DFT results

formula, symmetry, functional, volumetric mass density [g/cm3], decomposition energy (negative if stable) [meV atom⁻¹], atomization energy per atom [eV/atom]
K2PdC2, "P-3m1, no. 164", r²SCAN, 2.91, -44, 4.27